DFT results

BeCl2 (Fm-3m) by PBE+D3(BJ) -> relative total energy (Ibam phase taken as zero) 1054 meV per atom
SiS2 (P21/c) by r²SCAN+D3(BJ) (remark: doubtful: it includes the strain energy of another functional's geometry) -> relative total energy (Ibam phase taken as zero) -6.82 meV per atom
ZnSiO3 (Ibam), C2/c before relaxation by DFT (r2SCAN) -> relative total energy (Ibam phase taken as zero) 0.000 meV per atom
akimotoite (MgSiO3) by DFT (PBE) -> relative total energy (Ibam phase taken as zero) 79.06 meV per atom